[PBEsol ΔSCF on HSE06 geometries] film of SiO₂ on (001) Si₀.₅Ge₀.₅ fully strained to Si, O atom (bonded to 2 Si at 1.62 to 1.64 Å with an angle of 132°; 3.1 Å from the defect's centre; 2.9 Å into the amorphous SiO2 from the interface) at an O vacancy (charge 0; 0.2 Å into the Si0.5Ge0.5 from the interface) in a stack (remark: atoms' shifts narrowly missed their lab check; one small model of the interface; the alloy is an ordered stand-in): O 1s core-electron binding energy shift (ΔCEBE), zeroed at the interior average of the amorphous SiO₂ film without the defect = -0.16 eV, O 1s initial-state shift with respect to the average binding energy in the interior of the amorphous SiO₂ without the defect = 0.08 eV, final-state shift ΔE_FS(O 1s) vs. the mean line inside a-SiO₂ without the defect = -0.24 eV
[HSE06 ΔSCF on HSE06+D3(BJ) geometries] amorphous HfO2 on monolayer WSe2, O atom (bonded to 3 Hf at 1.96 to 2.24 Å; 1.9 Å from the defect's centre; 3.8 Å into the amorphous HfO2 from the interface) at an O vacancy (charge +2; 4.2 Å into the amorphous HfO2 from the interface) in a stack (remark: atoms' shifts narrowly missed their lab check; one small model of the interface; atoms move off their sites): O 1s core-electron binding energy shift (ΔCEBE), zeroed at the interior average of the amorphous HfO₂ film without the defect = 0.44 eV
[LAK ΔSCF on r2SCAN geometries] amorphous In-Ga mixed oxide with a molar In-to-Ga ratio of 2:1, O atom (neighbours Ga at 1.85 Å (which has 4 O), In at 2.22 Å (6 O), In at 2.33 Å (6 O), In at 2.38 Å (6 O)), non-defective cell, melt-quench realization 7 (remark: not checked against measurements; a learned potential made the glass): oxygen 1s core-level binding energy minus its mean value in the film without defects = 0.57 eV
[r2SCAN ΔSCF] amorphous Ga₂O₃ (a-Ga₂O₃), O atom (of a hydroxyl; neighbours Ga at 1.92 Å (which has 3 O), Ga at 1.96 Å (5 O); H at 0.978 Å; 0.98 Å from the defect) at interstitial H (charge -1; as a hydroxyl; nearest metals Ga at 2.5 Å, Ga at 2.5 Å, Ga at 2.8 Å, Ga at 2.9 Å and Ga at 3.1 Å) (remark: a learned potential made the glass; metals trap two of the electrons; without the cell's charged background, about 0.2 eV higher per unit of positive charge): oxygen 1s core-level binding energy minus its mean value in the film without defects = 0.34 eV
[LAK ΔSCF on r2SCAN geometries] amorphous In₂O₃ (a-In₂O₃), O atom (of those within 4 Å) whose 1s level changes most at an O vacancy holding two H (charge 0) (remark: not checked against measurements; a learned potential made the glass; some sites aren't minima in HSE06; some sites include a lasting rearrangement of the glass): O 1s XPS binding-energy shift from the element's mean in the defect-free film (7-site average) = -0.04 eV, lowest O 1s core-level shift among 7 sites, relative to the mean O 1s binding energy of the defect-free film = -0.34 eV, shift in O 1s core-electron binding energy (ΔCEBE) from the O average of the film without defects, maximum of 7 sites = 0.25 eV, intersite spread in the chemical shift of the O 1s photoelectron binding energy (1σ, 7 sites) = 0.22 eV, avg. ΔBE(O 1s) (3 sites bonded to 3 In, vs. mean O BE of the defect-free film) = -0.24 eV, avg. ΔBE(O 1s) (4 sites bonded to 4 In, vs. mean O BE of the defect-free film) = 0.12 eV
[LAK ΔSCF on r2SCAN geometries] Ti₃AlC(001)/m-HfO₂(001)/Ti₃AlC(001) MIM structure, O atom (bonded to 2 Hf at 2.01 to 2.02 Å and 1 Ti at 2.11 Å; 2.9 Å from the defect's centre; 2.1 Å into the monoclinic HfO2(001) from the electrode's outer plane) at interstitial B (0.6 Å outside the electrode's outer plane) in a stack (remark: atoms' shifts narrowly missed their lab check; one small model of the interface; the stack's own moments are left out; the shift's zero is unsure by a few tenths of an eV): O 1s core-level shift relative to the mean binding energy 3 to 5.5 Å from the metal in defect-free monoclinic HfO₂(001) = -1.10 eV
[r2SCAN ΔSCF on HSE06 geometries] amorphous HfO₂/amorphous SiO₂ heterostructure, O atom (bonded to 1 O at 1.45 Å and 3 Hf at 2.19 to 2.27 Å; bonded to the added O; 3.0 Å into the amorphous HfO2 from the interface) at interstitial O (charge 0; 3.4 Å into the amorphous HfO2 from the interface) in a stack (remark: atoms' shifts narrowly missed their lab check; one small model of the interface): O 1s BE shift vs. the same atom without the defect = 3.18 eV
[HSE06 ΔSCF] Al2O3 on cation-terminated In0.5Ga0.5As(001), O atom (bonded to 1 Al at 1.81 Å, 1 Ga at 1.97 Å and 1 In at 2.15 Å; 5.0 Å from the defect's centre; 0.2 Å into the amorphous Al2O3 from the interface) at an O vacancy (charge +2; at the interface) in a stack (remark: atoms' shifts narrowly missed their lab check; one small model of the interface; the alloy is an ordered stand-in; not converged with the cell's size): O 1s BE shift vs. the same atom without the defect = 1.37 eV